Simulation summary

| formula | system | functional | remark | log10 of the net rate per site in s⁻¹, ignoring competing reactions (150 °C) | log10 of the net rate per site in s⁻¹, ignoring competing reactions (250 °C) | log10 of the net rate per site in s⁻¹, ignoring competing reactions (350 °C) |
|---|---|---|---|---|---|---|
| a-SiO2 slab with 4.1 surface OH per nm² | reaction Mo(CO)6 → Mo(CO)5* + CO at a full inhibitor layer of 2,2,6,6-tetramethyl-3,5-heptanedione (enol) (bound by Hthd + OH* → C11H19O2* + H2O; 1.4 per nm²), 1.45 nm² cell, gas at 10 Pa | transition-state theory on r2SCAN+rVV10 | not checked against measurements; an unconfirmed saddle; one patch of a glass that a learned potential made; the reference layer relaxed to a lower form; the separated products may be too high; the slab has a lower form; with estimated vibrations | -15.5 | -12.6 | -10.6 |